First-principles data

Compound & Symmetry & Case & Functional & Remark & Result \\
\hline
L10 MgIn & - & J ⟂ [100] within the (001) surface plane, single crystal, Fuchs-Sondheimer-type diffuse surfaces with p = 0 & r2SCAN + a Boltzmann size-effect model & not checked against measurements; its bulk resistivity comes from a calculation that missed its lab check & electrical resistivity as a 5 nm thin film at 295 K 10.3 uOhm cm; electrical resistivity as a 10 nm thin film at 295 K 7.72 uOhm cm; electrical resistivity as a 20 nm thin film at 295 K 6.36 uOhm cm \\
CrB-type VB & - & Fuchs–Sondheimer p = 0, no grain-boundary scattering, averaged over orientations & r2SCAN + a Boltzmann size-effect model & not checked against measurements; its bulk resistivity comes from a calculation that missed its lab check & electrical resistivity as a 5 nm thin film at 295 K 23.3 uOhm cm; electrical resistivity as a 10 nm thin film at 295 K 17.1 uOhm cm; electrical resistivity as a 20 nm thin film at 295 K 13.6 uOhm cm; electrical resistivity as a 50 nm thin film at 295 K 11.5 uOhm cm \\
ZrAu3 & Pmmn & (100) top surface, current along [001], single crystal with fully diffuse surfaces, with the a axis shorter than b & r2SCAN + a Boltzmann size-effect model & not checked against measurements; its bulk resistivity comes from a calculation that missed its lab check & electrical resistivity as a 5 nm thin film at 295 K 58.5 uOhm cm; electrical resistivity as a 10 nm thin film at 295 K 50.4 uOhm cm; electrical resistivity as a 20 nm thin film at 295 K 46.3 uOhm cm \\
S-phase Al$_2$CuMg & - & J ⟂ [1$\bar{1}$0] within the (110) surface plane, single crystal, Fuchs-Sondheimer-type diffuse surfaces with p = 0 & r2SCAN + a Boltzmann size-effect model & not checked against measurements; its bulk resistivity comes from a calculation that missed its lab check & electrical resistivity as a 5 nm thin film at 295 K 12.0 uOhm cm; electrical resistivity as a 10 nm thin film at 295 K 8.98 uOhm cm; electrical resistivity as a 20 nm thin film at 295 K 7.24 uOhm cm \\
CrB-type ZrSi & - & Fuchs–Sondheimer p = 0, no grain-boundary scattering, averaged over orientations & PBEsol + a Boltzmann size-effect model & not checked against measurements; its bulk resistivity comes from a calculation that missed its lab check & electrical resistivity as a 5 nm thin film at 295 K 33.1 uOhm cm; electrical resistivity as a 10 nm thin film at 295 K 23.2 uOhm cm; electrical resistivity as a 20 nm thin film at 295 K 17.6 uOhm cm; electrical resistivity as a 50 nm thin film at 295 K 14.0 uOhm cm \\
NiAs-type PtPb & - & J ⟂ [$\bar{1}$2$\bar{1}$0] within the (10$\bar{1}$1) surface plane, single crystal, Fuchs-Sondheimer-type diffuse surfaces with p = 0 & r2SCAN + a Boltzmann size-effect model & not checked against measurements; its bulk resistivity comes from a calculation that missed its lab check & electrical resistivity as a 5 nm thin film at 295 K 37.3 uOhm cm; electrical resistivity as a 10 nm thin film at 295 K 29.9 uOhm cm; electrical resistivity as a 20 nm thin film at 295 K 26.2 uOhm cm \\
hexagonal CaCu$_5$ & P6/mmm & single-crystalline, (10$\bar{1}$1) top surface, I ∥ [$\bar{1}$2$\bar{1}$0], specularity parameter p = 0 at all surfaces & r2SCAN + a Boltzmann size-effect model & not checked against measurements; its bulk resistivity comes from a calculation that missed its lab check & electrical resistivity as a 5 nm thin film at 295 K 18.1 uOhm cm; electrical resistivity as a 10 nm thin film at 295 K 12.9 uOhm cm; electrical resistivity as a 20 nm thin film at 295 K 10.1 uOhm cm \\
ThCr2Si2-type YIr$_2$Si$_2$ & - & J ⟂ [010] within the (100) surface plane, single crystal, Fuchs-Sondheimer-type diffuse surfaces with p = 0 & r2SCAN + a Boltzmann size-effect model & not checked against measurements; its bulk resistivity comes from a calculation that missed its lab check & electrical resistivity as a 5 nm thin film at 295 K 20.2 uOhm cm; electrical resistivity as a 10 nm thin film at 295 K 15.7 uOhm cm; electrical resistivity as a 20 nm thin film at 295 K 13.4 uOhm cm \\
hexagonal CaZn$_5$ & P6/mmm & J ⟂ [0001] within the (10$\bar{1}$0) surface plane, single crystal, Fuchs-Sondheimer-type diffuse surfaces with p = 0 & r2SCAN + a Boltzmann size-effect model & not checked against measurements; its bulk resistivity comes from a calculation that missed its lab check & electrical resistivity as a 5 nm thin film at 295 K 22.5 uOhm cm; electrical resistivity as a 10 nm thin film at 295 K 18.8 uOhm cm; electrical resistivity as a 20 nm thin film at 295 K 16.6 uOhm cm \\
cubic PtAg$_3$ & Pm$\bar{3}$m & J ⟂ [10$\bar{1}$] within the (111) surface plane, single crystal, Fuchs-Sondheimer-type diffuse surfaces with p = 0 & r2SCAN + a Boltzmann size-effect model & not checked against measurements; its bulk resistivity comes from a calculation that missed its lab check & electrical resistivity as a 5 nm thin film at 295 K 12.6 uOhm cm; electrical resistivity as a 10 nm thin film at 295 K 7.78 uOhm cm; electrical resistivity as a 20 nm thin film at 295 K 5.24 uOhm cm \\
L10 PtCd & - & J ⟂ [010] within the (101) surface plane, single crystal, Fuchs-Sondheimer-type diffuse surfaces with p = 0 & r2SCAN + a Boltzmann size-effect model & not checked against measurements; its bulk resistivity comes from a calculation that missed its lab check & electrical resistivity as a 5 nm thin film at 295 K 11.8 uOhm cm; electrical resistivity as a 10 nm thin film at 295 K 7.78 uOhm cm; electrical resistivity as a 20 nm thin film at 295 K 5.58 uOhm cm \\
CaPd5 & P6/mmm & (10-10) top surface, current along [0001], single crystal with fully diffuse surfaces & r2SCAN + a Boltzmann size-effect model & not checked against measurements; its bulk resistivity comes from a calculation that missed its lab check & electrical resistivity as a 5 nm thin film at 295 K 21.0 uOhm cm; electrical resistivity as a 10 nm thin film at 295 K 18.7 uOhm cm; electrical resistivity as a 20 nm thin film at 295 K 17.4 uOhm cm \\